When gaseous ZrCl3(OAc)⁺ (doublet, cation of: (acetato)trichlorozirconium) is calculated with ωB97X-D3(BJ), the largest Cl-Zr-O angle is 134 degrees and the O-Zr-O angle is 63 degrees.